First-principles data

Crystal  Space group  Case  Method  Remark  Result
Ru  P6$_{3}$/mmc  ordered alloy formed by replacing 1 out of every 16 Ru atoms with V, neutral Ru$_{15}$V supercell, space group P-6m2, uniaxial tension along [0001], all other stress components relaxed  RPBE  -  true stress σ at a tensile strain of 11.2% 37.4 GPa; true stress σ at a tensile strain of 12.5% 36.6 GPa; true stress σ at a tensile strain of 15% 34.9 GPa
bare m-HfO$_{2}$(-111) with adsorbed H$_{2}$Se  -  associative (non-dissociative) adsorption at 0.76 nm⁻²  HSE06-D3//r2SCAN+rVV10  not checked against measurements; at best metastable, as a reacted form is lower in r2SCAN+rVV10  adsorption energy, defined as E(adsorbate/surface) − E(surface) − E(free adsorbate) -0.76 eV
YF$_{3}$(010) with one added YF$_{3}$ unit  -  reaction YCl2* + F* + SiCl4(g) → YCl3* + SiFCl3(g) at the added Y atom (originally bonded to 6 F), in-plane supercell area: 1.66 nm2  r2SCAN+rVV10  not checked against measurements; a state may be metastable  reaction energy of the ligand's uptake -0.28 eV
α-cristobalite SiO$_{2}$(101) surface with 4.9 single silanol groups per nm²  -  band of the Si-O stretch of OH bonded to Hf and Si (one mode per cell) at the reacting site after the step Hf-O-H* + TiCl4 → Hf-O-TiCl3* + HCl (earlier: HfCl4 binds at O-H and loses Cl as HCl, then H2O replaces the grafted group's Cl with OH, releasing HCl (three times)), slab model with a cell area of 1.6 nm²  r2SCAN+rVV10  the product may have lower forms; less sure, as it couples to atoms that were held  band composition (share of the assigned motion) 78 %
the reaction H2* → 2 H* on Al/Sc-terminated Al3Sc(111) precovered with 16.4 Al per nm²  -  1.16 nm² cell  r2SCAN+rVV10//rev-vdW-DF2  the same calculation in rev-vdW-DF2 missed its lab check on clean surfaces' barriers; it binds differently on the clean surface  TS energy shift, covered minus clean surface, gas-referenced 0.58 eV
the reaction NH3* + O* → NH2* + OH* on Al-terminated NiAl(100)  -  -  harmonic transition-state theory on rev-vdW-DF2  this method missed its lab check on barriers  common logarithm of the rate constant of the back reaction in s⁻¹ per site, at 300 °C and unit coverages 8.8
Cu(111) with no preadsorbed species  -  band of the Ru-O stretch of O bonded to Ru (one mode per cell) at the reacting site after the step RuO4 → RuO3* + O*, slab model with a cell area of 0.9 nm²  r2SCAN+rVV10  the product may have lower forms  ⟨d⟩ of the stretching bonds 1.668 Å; interatomic force constant along the bond axis, from the Cartesian Hessian 40.5 eV/Å²
zinc-blende GaAs  F-43m  Ga on As's site next to Si on As's site, charge -1, atom: As with 4 Ga at 2.42 to 2.46 Å, 4.0 Å from the defect  DFT-r2SCAN  -  net Bader charge on As in the ground state -0.67 e; Δq$_{Bader}$(As) relative to the pristine bulk 0.00 e
initially bare α-MoO3(010), after replacing 0.8 O per nm² by S  -  reaction O(surface) + 1/2 S2(g) → S(surface) + 1/2 O2(g), in-plane supercell area: 1.29 nm2  rev-vdW-DF2//r2SCAN+rVV10  not checked against measurements; the slab may be too thin  ΔE$_{r}$ averaged over coverage from 0 to this value 1.52 eV
W2C  P-31m  interstitial N, another low site, N takes a site of C and pushes that atom out, N next to 6 W and 1 C, host C displaced off the lattice sites, 0.23 Å from the nearest ideal C site  DFT-r2SCAN  -  partial charge on nitrogen from Bader analysis -1.59 e; V$_{Bader}$(N) 8.6 Å3
amorphous InGaZnO4 of low density (5.53 g/cm³)  -  O atom (bonded to 1 Ga and 2 Zn; 3.48 Å from the defect) at interstitial H (charge +1; as a hydroxyl; nearest metals Ga at 2.3 Å, Zn at 2.4 Å, Zn at 2.5 Å, Zn at 2.5 Å and Ga at 2.9 Å)  HSE06 on r2SCAN geometries  such values missed their lab check; a learned potential made the glass  ¹⁷O quadrupole coupling constant (C_Q) 5.61 MHz
amorphous In-Ga-Zn oxide (In:Ga:Zn = 5:1:6)  -  O atom (bonded to 1 In and 2 Zn; 2.74 Å from the defect) at an O vacancy holding one H (charge -1; as H on metal; the missing O was bonded to 4 In; nearest metals In at 1.5 Å, In at 2.1 Å, In at 2.2 Å, In at 2.5 Å and Zn at 3.7 Å)  HSE06 on r2SCAN geometries  such values missed their lab check; a learned potential made the glass; it may ionize in a larger cell; metals trap two of the electrons, and in HSE06 such forms are almost never as stable as charge +1  ¹⁷O quadrupole coupling constant (C_Q) -6.42 MHz
a-Al$_{2}$O$_{3}$/a-In$_{3}$GaZn$_{2}$O$_{8}$ stack  -  Al atom (bonded to 5 O at 1.82 to 2.06 Å; 2.3 Å from the defect's centre; 5.5 Å into the amorphous Al2O3 from the other interface) at an O vacancy (charge +2; 4.2 Å into the amorphous Al2O3 from the interface) in a stack  HSE06 ΔSCF  atoms' shifts narrowly missed their lab check; one small model of the interface; includes a wider rearrangement of the stack; an unsure alignment; the frozen core made Al's shifts 12% off in test molecules  Al 2p XPS peak shift toward higher binding energy from the average position inside the amorphous Al$_{2}$O$_{3}$ before the defect is introduced 0.95 eV
ZrO$_{2}$(-111) (monoclinic, clean surface)  -  C atom (bonded to O and 2 C, and to O of the surface) of intact adsorbed acetone, adsorbate coverage of 0.75 per nm²  HSE06 ΔSCF on r2SCAN+rVV10 geometries  not checked against measurements; a bond of the surface opens  core-level C 1s binding-energy shift (relative to C bonded to O and 2 C in gaseous acetone) -1.17 eV
homogeneous gas reaction Hf(CH$_{3}$O)$_{4}$ + Br → Hf(CH$_{3}$O)$_{3}$(HCHO) + HBr (abstraction by Br)  -  -  collision-limit rate theory on ωB97M-V//ωB97X-D3(BJ)  not checked against measurements; no saddle was found, and the real rate may be far lower  upper bound on log₁₀(k$_{∞}$/k$_{coll}$) at 100 °C -1.6; upper bound on log₁₀(k$_{∞}$/k$_{coll}$) at 200 °C -0.6; upper bound on log₁₀(k$_{∞}$/k$_{coll}$) at 300 °C -0.2; upper bound on log₁₀(k$_{∞}$/k$_{coll}$) at 400 °C -0.1
crystalline SnF$_{4}$  I4/mmm  etch reaction SnF4(s) + 2 HI(g) → SnF2I2(g) + 2 HF(g)  rev-vdW-DF2//r2SCAN+rVV10  only r2SCAN+rVV10 has a lab check's verdict  overall reaction energy, normalized per atom removed 0.06 eV
rhombohedral AlLaO$_{3}$  -  hafnium on the aluminum site, charge state +1  DFT-r2SCAN  such values missed their lab check  mean initial-state O 1s binding energy shift of 6 atoms at 2.0 Å from the defect centre, relative to the pristine crystal 0.51 eV
polar Pca2₁ phase of Hf$_{0.5}$Zr$_{0.5}$O$_{2}$ with 6.25 cat.% Sc and H on 3.12% of anion sites  -  zero external stress, random alloy modelled by one Hf$_{15}$Zr$_{15}$Sc$_{2}$O$_{62}$H$_{2}$ SQS  r2SCAN+rVV10  -  mean q$_{B}$(Sc) 2.11 e; mean q$_{B}$(Hf) 2.72 e; mean q$_{B}$(Zr) 2.69 e; mean q$_{B}$(O) -1.36 e; mean q$_{B}$(H) -0.65 e
wurtzite AlN  P6$_{3}$mc  oxygen on the nitrogen site complexed with boron on the aluminum site, charge 0, spin 1/2, about Cs symmetry, nucleus: Al with 4 N at 1.87 to 1.92 Å, 3.09 Å from the atom with the most spin, mean of 2 alike  DD-PBE0 on HSE06 geometries  -  net unpaired spin inside the atomic Voronoi polyhedron 0.012 electrons
excess Pt atom in non-crystalline InGaZnO$_{4}$  -  net charge +2, mean of the cells  PBEsol on r2SCAN geometries  not checked against measurements; a learned potential made the glass  E$_{m}$ for migration 10 Å away from the lowest-energy site 3.09 eV
otherwise clean Ge(001)-(2×1) surface  -  reaction SnH2* → SnH* + H* (decomposition of an adsorbed fragment; the group's H moves to a surface Ge atom that is two bonds from its site) bridging the two atoms of one dimer (Ge and Ge), 2.56 nm² simulation cell  r2SCAN+rVV10  -  R(H-Ge) in the transition-state geometry, new bond 2.03 Å; TS bond length of the Sn–H bond that is cleaved 1.87 Å; lower bound on the imaginary frequency of the transition state 87 cm-1
gas-phase ion-pair formation e⁻ + GaMe2(NMe2) → GaMe2⁻ + NMe2⁺ (rearranged) + e⁻  -  -  ωB97M-V//ωB97X-D3(BJ)  not checked against measurements  thermodynamic energy threshold E$_{thr}$ at 0 K 8.18 eV
β-Si$_{3}$N$_{4}$(0001) (NH$_{2}$: 6.0 nm⁻², NH: 6.0 nm⁻²)  -  band of the Si-N stretch of NH bonded to Ru and Si (one mode per cell) at the reacting site after the step N-H* + RuCp2 → N-Ru(C5H5)* + CpH, slab model with a cell area of 1.5 nm²  DFT-PBEsol  not checked against measurements; the product may have lower forms; rough, from few k-points  IR band intensity per simulation cell (sum over both field directions parallel to the surface) 2.8 km/mol
Si$_{3}$H$_{8}$(a) → SiH$_{3}$SiH$_{2}$(a) + SiH$_{3}$(a) on Si-terminated NiSi$_{2}$(111) with 5.2 adsorbed CH$_{2}$CHCH$_{2}$ per nm²  -  periodic surface cell of 1.15 square nanometres  harmonic transition-state theory on optB88-vdW//rev-vdW-DF2  the same calculation in rev-vdW-DF2 missed its lab check on clean surfaces' barriers; the surface itself rearranges; the layer rearranges into a higher form than its reference, and a lower one may exist; the layer has a lower arrangement that the search missed; the search may have missed a lower arrangement of the layer; no saddle, and the path may rise further  common logarithm of the rate constant of the back reaction in s⁻¹ per site, at 300 °C and unit coverages -4.2